(11-20)-oriented NiCu$_3$Al surface (#160), 5.2 Å film; GGA-PBEsol; density of states within about 0.2 eV of the Fermi level: 0.688 states/eV per atom; spin polarisation near the Fermi level: -22.34 %; largest spin moment on one atom: 0.404 μB
Fe$_2$CoGe (#216); N12; density of states within about 0.4 eV of the Fermi level: 0.698 states/eV per atom; spin polarisation near the Fermi level: -11.10 %; largest spin moment on one atom: 2.569 μB
LaPdAuSn$_2$ (#2), neutral palladium-on-gold antisite defect, 30-atom cell; GGA-PBEsol; density of states within about 0.4 eV of the Fermi level: 0.459 states/eV per atom
Ru$_5$Pt$_3$ (#35), neutral platinum-on-ruthenium antisite defect (next to 5 Pt and 7 Ru), 32-atom cell; GGA-PBEsol; density of states within about 0.4 eV of the Fermi level: 1.191 states/eV per atom
Cd$_2$AlGaAs$_2$S$_2$ (#6); HSE; volume: 24.0 Å³/atom
Hf$_3$Zr$_5$N$_8$ (#2); GGA-PBEsol; density of states within about 0.4 eV of the Fermi level: 0.304 states/eV per atom
Sn$_5$Te$_6$ (#12), iodine atom occupying a tellurium lattice site (site 1 of 2), 1 in 18; GGA-PBEsol; density of states within about 0.4 eV of the Fermi level: 0.469 states/eV per atom
Co2Al5 (P63/mmc), Pb substituting for Co (12-fold site), 1 in 8; optB86b-vdW (remark: doubtful: it includes the strain energy of another functional's geometry); substitution energy: 5.19 eV